Simulation summary

When Hf2MoSiC4 (No. 156) (+2.25% [1-100] uniaxial strain, lateral dimensions fixed) is calculated with r²SCAN, the lowest optical phonon at the zone centre (negative if imaginary) is 39.04 cm⁻¹.